formula, symmetry, case, functional, result
cubic ReO3, -, "(111) biaxial strain, ε = -2%", r²SCAN, "resistivity times mean free path, ρλ (along c) 12.46 10⁻¹⁶ Ω m²; energy relative to the unstrained cell 10.79 meV/atom; mean in-plane stress, positive in tension -6.637 GPa"
NaZnSb, P4/nmm, -, GGA-PBEsol, "resistivity times mean free path, ρλ (along c) 394.0 10⁻¹⁶ Ω m²"
TaWSi4, P4/mmm, -, r²SCAN, "resistivity times mean free path, ρλ (along c) 63.61 10⁻¹⁶ Ω m²"
BaAl4, "I4/mmm, No. 139", -, GGA-PBEsol, "resistivity times mean free path, ρλ (along c) 52.14 10⁻¹⁶ Ω m²"